rev-vdW-DF2 gives the reaction H2* → 2 H* on Si/Ti-terminated Ti5Si3(0001) (remark: the program warned about an electronic state; the saddle is mainly another motion than the bond's breaking) a H···H distance in the TS, breaking bond of 0.84 Å, an absolute value of the transition-state imaginary frequency, frozen slab of 322 cm^-1, a total net Bader charge of the adsorbed species in the TS geometry of -0.20 e and a ΔZPE‡ (forward) of -0.03 eV.